DFT results

4H-carborundum, F$_{\mathrm{C}}$ defect, polytype: 4H, site: C (hexagonal), charge: +3 e
functional: hybrid DFT (HSE06)
minimum fluorine–silicon separation r$_{min}$: 1.91 angstrom
F–Si distance (2nd to 3rd nearest Si atoms): 2.24 angstrom
d(F–Si) for the 4th nearest Si atom: 2.34 angstrom